According to optB88-vdW//rev-vdW-DF2, Ru(10-15) with adsorbed CH3C(CH)CHC(C)CH2 (remark: the same calculation in rev-vdW-DF2 missed its lab check) has a ΔEf [CH4(g)/H2(g) reference] of 4.79 eV.